Simulation summary

Compound, Space group, Functional, Result
ZrPbLi2F8, I-4, DFT (r2SCAN), "electrons per atom (filled shells, Pb 6s) 1.9; band centre from the valence band top (filled shells, Pb 6s) -3.83 eV; electrons per atom (filled shells, Pb 6p) 0.6; band centre from the valence band top (filled shells, Pb 6p) -3.54 eV; electrons per atom (filled shells, Zr 4d) 1.4; band centre from the valence band top (filled shells, Zr 4d) -4.08 eV"
MgBiCsSe3, P21/m, r2SCAN+rVV10, "electrons per atom (filled shells, Cs 5p) 6.0; band centre from the valence band top (filled shells, Cs 5p) -7.93 eV; electrons per atom (filled shells, Bi 6s) 2.0; band centre from the valence band top (filled shells, Bi 6s) -9.76 eV; electrons per atom (filled shells, Bi 6p) 2.3; electrons per atom (filled shells, Se 4p) 5.0"
C16H12CuN8, C2/c, r2SCAN+rVV10, "electrons per atom (filled shells, Cu 3d) 9.2; band centre from the valence band top (filled shells, Cu 3d) -2.08 eV; electrons per atom (filled shells, C 2p) 2.7; band centre from the valence band top (filled shells, C 2p) -4.90 eV; electrons per atom (filled shells, N 2p) 3.8; band centre from the valence band top (filled shells, N 2p) -3.95 eV"
InZr2, C2/m, DFT (r2SCAN), "electrons per atom (filled shells, Zr 4d) 3.0; band centre from the Fermi level (filled shells, Zr 4d) -1.49 eV; electrons per atom (filled shells, In 5s) 1.1; band centre from the Fermi level (filled shells, In 5s) -6.10 eV; electrons per atom (filled shells, In 5p) 2.3; band centre from the Fermi level (filled shells, In 5p) -2.56 eV"
Mn4Co3Rh, I4/mmm, DFT (r2SCAN), "electrons per atom (filled shells, Mn 3d) 5.7; band centre from the Fermi level (filled shells, Mn 3d) -2.18 eV; electrons per atom (filled shells, Co 3d) 7.9; band centre from the Fermi level (filled shells, Co 3d) -1.73 eV; electrons per atom (filled shells, Rh 4d) 8.3; band centre from the Fermi level (filled shells, Rh 4d) -3.03 eV"
NaIF6, R-3, DFT (r2SCAN), "electrons per atom (filled shells, I 5p) 1.7; band centre from the valence band top (filled shells, I 5p) -6.68 eV; electrons per atom (filled shells, F 2p) 5.5; band centre from the valence band top (filled shells, F 2p) -3.34 eV"
Nd2InGe2, P4/mbm, DFT (r2SCAN), "electrons per atom (filled shells, Nd 5d) 2.2; band centre from the Fermi level (filled shells, Nd 5d) -2.31 eV; electrons per atom (filled shells, In 5s) 1.2; band centre from the Fermi level (filled shells, In 5s) -5.46 eV; electrons per atom (filled shells, In 5p) 1.9; band centre from the Fermi level (filled shells, In 5p) -2.79 eV"
TlBiCdF6, P-31c, DFT (r2SCAN), "electrons per atom (filled shells, Tl 6s) 2.0; band centre from the valence band top (filled shells, Tl 6s) -1.97 eV; electrons per atom (filled shells, Tl 6p) 0.3; band centre from the valence band top (filled shells, Tl 6p) -3.01 eV; electrons per atom (filled shells, Bi 6s) 1.9; band centre from the valence band top (filled shells, Bi 6s) -7.61 eV"
MoTa, Pm-3m, DFT (r2SCAN), "electrons per atom (filled shells, Ta 5d) 3.9; band centre from the Fermi level (filled shells, Ta 5d) -2.03 eV; electrons per atom (filled shells, Mo 4d) 5.3; band centre from the Fermi level (filled shells, Mo 4d) -1.96 eV"
RhScB4, Cmmm, DFT (r2SCAN), "electrons per atom (filled shells, Sc 3d) 1.7; band centre from the Fermi level (filled shells, Sc 3d) -3.62 eV; electrons per atom (filled shells, Rh 4d) 7.9; band centre from the Fermi level (filled shells, Rh 4d) -4.17 eV; electrons per atom (filled shells, B 2p) 2.6; band centre from the Fermi level (filled shells, B 2p) -5.17 eV"
Mn2CeB6, Immm, DFT (r2SCAN), "electrons per atom (filled shells, Ce 5d) 2.2; band centre from the Fermi level (filled shells, Ce 5d) -4.00 eV; electrons per atom (filled shells, Ce 4f) 1.1; band centre from the Fermi level (filled shells, Ce 4f) -0.85 eV; electrons per atom (filled shells, Mn 3d) 5.7; band centre from the Fermi level (filled shells, Mn 3d) -2.72 eV"
FeTlCl5, P-1, r2SCAN+U+rVV10, "electrons per atom (filled shells, Tl 6s) 1.5; band centre from the valence band top (filled shells, Tl 6s) -3.69 eV; electrons per atom (filled shells, Tl 6p) 1.0; electrons per atom (filled shells, Fe 3d) 5.8; band centre from the valence band top (filled shells, Fe 3d) -5.36 eV; electrons per atom (filled shells, Cl 3p) 5.5"
C2H15MgNO11S, P-1, r2SCAN+rVV10, "electrons per atom (filled shells, N 2p) 3.8; band centre from the valence band top (filled shells, N 2p) -6.87 eV; electrons per atom (filled shells, H 1s) 0.4; band centre from the valence band top (filled shells, H 1s) -6.38 eV; electrons per atom (filled shells, C 2p) 2.3; band centre from the valence band top (filled shells, C 2p) -4.94 eV"
YAlO3, Pmc21, DFT (r2SCAN), "electrons per atom (filled shells, Y 4d) 1.2; band centre from the valence band top (filled shells, Y 4d) -2.62 eV; electrons per atom (filled shells, Al 3p) 0.7; band centre from the valence band top (filled shells, Al 3p) -3.64 eV; electrons per atom (filled shells, O 2p) 5.1; band centre from the valence band top (filled shells, O 2p) -2.23 eV"
LaLi2SbSe4, Imma, r2SCAN+rVV10, "electrons per atom (filled shells, La 5d) 1.8; electrons per atom (filled shells, La 4f) 0.2; band centre from the valence band top (filled shells, La 4f) -1.53 eV; electrons per atom (filled shells, Sb 5s) 2.0; band centre from the valence band top (filled shells, Sb 5s) -8.13 eV; electrons per atom (filled shells, Sb 5p) 2.3"
Ba3Br2F4, I4/mmm, DFT (r2SCAN), "electrons per atom (filled shells, Ba 5p) 6.0; band centre from the valence band top (filled shells, Ba 5p) -10.22 eV; electrons per atom (filled shells, Br 4p) 5.8; band centre from the valence band top (filled shells, Br 4p) -0.69 eV; electrons per atom (filled shells, F 2p) 5.8; band centre from the valence band top (filled shells, F 2p) -2.56 eV"
alpha-potassium ytterbium double tungstate, -, DFT (r2SCAN), "electrons per atom (filled shells, K 3p) 6.0; band centre from the valence band top (filled shells, K 3p) -11.14 eV; electrons per atom (filled shells, Yb 5d) 1.1; band centre from the valence band top (filled shells, Yb 5d) -3.06 eV; electrons per atom (filled shells, Yb 4f) 13; band centre from the valence band top (filled shells, Yb 4f) -1.28 eV"
MgSb2Te4, R-3m, r2SCAN+rVV10, "electrons per atom (filled shells, Sb 5s) 1.9; band centre from the valence band top (filled shells, Sb 5s) -9.10 eV; electrons per atom (filled shells, Sb 5p) 2.7; electrons per atom (filled shells, Te 5s) 1.9; band centre from the valence band top (filled shells, Te 5s) -11.32 eV; electrons per atom (filled shells, Te 5p) 4.5"
AgTi2Se4, P2/m, DFT (r2SCAN), "electrons per atom (filled shells, Ag 4d) 9.8; band centre from the Fermi level (filled shells, Ag 4d) -4.39 eV; electrons per atom (filled shells, Ti 3d) 2.7; band centre from the Fermi level (filled shells, Ti 3d) -2.95 eV; electrons per atom (filled shells, Se 4p) 4.6; band centre from the Fermi level (filled shells, Se 4p) -3.56 eV"
In2Ca6NSe, Fm-3m, r2SCAN+rVV10, "electrons per atom (filled shells, In 5s) 1.7; band centre from the valence band top (filled shells, In 5s) -4.79 eV; electrons per atom (filled shells, In 5p) 3.3; band centre from the valence band top (filled shells, In 5p) -0.68 eV; electrons per atom (filled shells, N 2p) 4.9; band centre from the valence band top (filled shells, N 2p) -2.45 eV"
NdCuSb2, P4/nmm, DFT (r2SCAN), "electrons per atom (filled shells, Sb 5p) 3.6; band centre from the Fermi level (filled shells, Sb 5p) -3.00 eV"
PuNpAc2N6, P21/c, DFT (r2SCAN), "electrons per atom (filled shells, Np 5f) 3.9; band centre from the valence band top (filled shells, Np 5f) -1.40 eV; electrons per atom (filled shells, Pu 6d) 1.8; band centre from the valence band top (filled shells, Pu 6d) -3.46 eV; electrons per atom (filled shells, Pu 5f) 5.0; band centre from the valence band top (filled shells, Pu 5f) -1.64 eV"
Ga2Mo3TiC2, P3m1, DFT (r2SCAN), "electrons per atom (filled shells, Ga 4p) 2.1; band centre from the Fermi level (filled shells, Ga 4p) -3.45 eV; electrons per atom (filled shells, C 2p) 3.1; band centre from the Fermi level (filled shells, C 2p) -5.23 eV"
Rb2YbTe2, Ibam, r2SCAN+rVV10, "electrons per atom (filled shells, Rb 4p) 6.0; band centre from the valence band top (filled shells, Rb 4p) -13.14 eV; electrons per atom (filled shells, Yb 5d) 1.6; electrons per atom (filled shells, Yb 4f) 13.9; band centre from the valence band top (filled shells, Yb 4f) -0.05 eV; electrons per atom (filled shells, Te 5s) 1.7"
Pa3MgRb3S8, R-3m, r2SCAN+rVV10, "electrons per atom (filled shells, Rb 4p) 6.0; band centre from the Fermi level (filled shells, Rb 4p) -12.51 eV; electrons per atom (filled shells, Pa 6d) 2.4; electrons per atom (filled shells, Pa 5f) 1.8; band centre from the Fermi level (filled shells, Pa 5f) -1.32 eV; electrons per atom (filled shells, S 3p) 4.7"
LuRh4B4, I41/acd, DFT (r2SCAN), "electrons per atom (filled shells, Lu 5d) 2.0; band centre from the Fermi level (filled shells, Lu 5d) -3.92 eV; electrons per atom (filled shells, Lu 4f) 14; band centre from the Fermi level (filled shells, Lu 4f) -5.17 eV; electrons per atom (filled shells, Rh 4d) 8.1; band centre from the Fermi level (filled shells, Rh 4d) -3.76 eV"
Zn5Sm, P6/mmm, DFT (r2SCAN), "electrons per atom (filled shells, Sm 5d) 3.0; band centre from the Fermi level (filled shells, Sm 5d) -2.17 eV; electrons per atom (filled shells, Zn 3d) 10; band centre from the Fermi level (filled shells, Zn 3d) -7.69 eV"
InZnZr6, Pm-3, DFT (r2SCAN), "electrons per atom (filled shells, In 5p) 2.5; band centre from the Fermi level (filled shells, In 5p) -2.39 eV"
AgEuFr2F6, Fm-3m, DFT (r2SCAN), "electrons per atom (filled shells, F 2p) 5.7; band centre from the valence band top (filled shells, F 2p) -3.48 eV"
GaNi14P, P4/mmm, DFT (r2SCAN), "electrons per atom (filled shells, P 3p) 3.8; band centre from the Fermi level (filled shells, P 3p) -5.89 eV"
lithium gallium nitride, Ia-3, DFT (r2SCAN), "electrons per atom (filled shells, Ga 4s) 0.8; band centre from the valence band top (filled shells, Ga 4s) -7.72 eV; electrons per atom (filled shells, Ga 4p) 1.1; band centre from the valence band top (filled shells, Ga 4p) -3.12 eV; electrons per atom (filled shells, N 2p) 4.6; band centre from the valence band top (filled shells, N 2p) -1.89 eV"
Rb8AuI4Br3, R-3m, r2SCAN+rVV10, "electrons per atom (filled shells, Rb 4p) 6.0; band centre from the valence band top (filled shells, Rb 4p) -9.66 eV; electrons per atom (filled shells, Au 5d) 10; band centre from the valence band top (filled shells, Au 5d) -0.95 eV; electrons per atom (filled shells, I 5p) 5.7; band centre from the valence band top (filled shells, I 5p) -0.72 eV"